formula & space group & case & method & remark & result \\
\hline
2H-MoS2 & P63/mmc & vacancy of Mo next to a vacancy of Mo & DFT-r2SCAN & v_Mo–v_Mo can rearrange into a lower defect & binding energy E$_{b}$ (> 0 is attractive) for $\mathrm{v_{Mo}}^{×}$ + $\mathrm{v_{Mo}}^{×}$ -> ($\mathrm{v_{Mo}}$–$\mathrm{v_{Mo}}$)$^{×}$ 2.56 eV; binding energy E$_{b}$ (> 0 is attractive) for $\mathrm{v_{Mo}}$′ + $\mathrm{v_{Mo}}$′ -> ($\mathrm{v_{Mo}}$–$\mathrm{v_{Mo}}$)′′ 2.22 eV \\
ordered In$_{0.5}$Al$_{0.5}$N & Pna2$_{1}$ & Mg replacing In ($\mathrm{Mg_{In}}$), in equilibrium with the phases into which the crystal would decompose & r2SCAN with HSE06 band edges & further charges may be stable & energy of formation for net charge +1 with the electron chemical potential at the VBM 2.66 eV; energy of formation for net charge 0 with the electron chemical potential at the VBM 1.75 eV; energy of formation for net charge -1 with the electron chemical potential at the VBM 2.38 eV \\
K$_{6}$HgSe$_{4}$ (10$\bar{1}$0) surface & P6$_{3}$mc & terminated by K over 2 K, from the bulk band edges & r2SCAN+rVV10 & - & ionization energy 3.15 eV \\
Ba$_{3}$ZrSn$_{2}$O$_{9}$ (01$\bar{1}$2) surface & P$\bar{3}$m1 & terminated by half a layer of O over BaSnO, 2 O and BaZrO & DFT-r2SCAN & - & outward relaxation of surface O atoms relative to the slab center 0.38 angstrom \\